First-principles data

Task: estimate the r²SCAN result for ordered W<sub>0.25</sub>Mo<sub>0.75</sub> in C2/m, monoclinic (remark: metallic, and in good metals electrons carry most of the heat).
Answer: bulk-to-shear modulus ratio 2.10, speed of longitudinal sound waves 6.11 km s⁻¹, shear wave velocity 3.30 km s⁻¹, Debye-averaged speed of sound 3.68 km s⁻¹, T<sub>Debye</sub> 438 K and minimum lattice thermal conductivity 1.1 W m-1 K-1

Task: estimate the r²SCAN result for CGaMoTa in P-3m1, trigonal.
Answer: ρλ product along the least favorable axis 66.4 ×10⁻¹⁶ Ω m²

Q: What does r²SCAN+rVV10 give for Sb<sub>2</sub>SrZn in I4/mmm, tetragonal?
A: The per-atom electron population of the occupied Zn(3d) states is 10, the occupied Zn 3d band center relative to the Fermi level is -7.94 eV, the per-atom electron population of the occupied Sb(5s) states is 1.8, the occupied Sb 5s band center relative to the Fermi level is -9.31 eV, the per-atom electron population of the occupied Sb(5p) states is 4.2 and the occupied Sb 5p band center relative to the Fermi level is -2.63 eV.

Task: estimate the r²SCAN+SOC result for AgBaF<sub>6</sub>In in P312, trigonal.
Answer: spin splitting ΔE<sub>VB</sub> 57 meV and spin-orbit-induced spin splitting in the conduction band 0.00 meV

Task: estimate the r²SCAN result for Sc<sub>4</sub>YZr in Amm2, orthorhombic.
Answer: magnetic moment 0.0 μB per atom

Task: estimate the r²SCAN+rVV10 result for Na2Ca3Br6Cl2 in R-3m.
Answer: compression modulus 19 GPa

Task: estimate the r²SCAN result for SrCaNi2 in Amm2.
Answer: size of the Ca NMR quadrupolar coupling C<sub>Q</sub> 2.22 MHz and highest nuclear quadrupole resonance frequency of calcium 0.476 MHz

Q: What does r²SCAN give for K3GdNb2O8 in P-3m1?
A: The E<sub>f</sub> is -2.8 eV/atom.

Task: estimate the r²SCAN+U shifted to the HSE06 gap result for FeTa3(PO4)6 in R3.
Answer: refractive index n (λ → ∞) 1.72, optical dielectric constant 2.97, index of refraction n for 589 nm light 1.76, zero-frequency electronic birefringence Δn(0) 0.009, birefringence at 589 nm 0.010 and Abbe coefficient 32

Q: What does r²SCAN+rVV10 give for Mg3HgPo4 in P-43m?
A: The m<sub>e</sub>* is 0.07 mₑ.

Task: estimate the r²SCAN result for Eu2VO4(SO4) in I-4m2.
Answer: S–O nearest-neighbor distance 1.48 Å, V–O nearest-neighbor distance 1.71 Å and Eu–O nearest-neighbor distance 2.37 Å

Task: estimate the r²SCAN+rVV10 shifted to the HSE06 gap result for CH<sub>5</sub>SeSBr<sub>3</sub> in P1, triclinic.
Answer: index of refraction at 589 nm approximately perpendicular to the bc-plane 0.45, principal index of refraction at λ = 589 nm with vibration direction 13° from c 2.24 and refractive index at 589 nm for light polarized at 16° to b 2.56

Task: estimate the r²SCAN+rVV10 result for C<sub>12</sub>H<sub>17</sub>NO<sub>4</sub>S in P2<sub>1</sub>, monoclinic.
Answer: elastic stiffness C11 21.8 GPa, elastic stiffness C12 4.8 GPa, elastic stiffness C13 8.9 GPa, elastic stiffness C22 19.5 GPa, elastic stiffness C23 11.4 GPa and elastic stiffness C33 23.8 GPa

Q: What does r²SCAN give for CHf<sub>4</sub>In<sub>2</sub>P in P-3m1, trigonal?
A: The average interband dielectric loss factor ε″ over the 800–2500 nm band is 27.

Q: What does r²SCAN+rVV10 give for BaCaSb in P4/nmm, tetragonal?
A: The magnetic moment at the Ba site is 0.16 μ_B and the magnetic moment at the Ca site is 0.20 μ_B.

Q: What does r²SCAN+rVV10 give for Ca<sub>3</sub>PSb in C2/m, monoclinic?
A: The E_above_hull is 47 meV atom⁻¹, the cohesive energy is 3.84 eV/atom, the density is 3.24 g/cm3 and the SOC-corrected formation energy is -1.240 eV/atom.